formula; space group; functional; calculated onset above band gap [eV]; onset of direct absorption at 10 per μm [eV]; direct absorption at 589 nm [per μm]; efficiency of an ideal solar cell 0.5 μm thick by direct absorption [%]
Rb₃LaO₃; Imma; r2SCAN shifted to the HSE06 gap; 0.91; 4.28; 0.00; 3.6
LaBiTe; Pnma; r2SCAN+rVV10 shifted to the HSE06 gap; 0.62; 1.32; 35; 8.2
TiVMo₂O₆; R3; r2SCAN+U shifted to the HSE06 gap; 0.31; 2.17; 0.00; 15.5
TiVO₄; P2₁/c; r2SCAN+U shifted to the HSE06 gap; 0.13; 3.67; 0.00; 13.0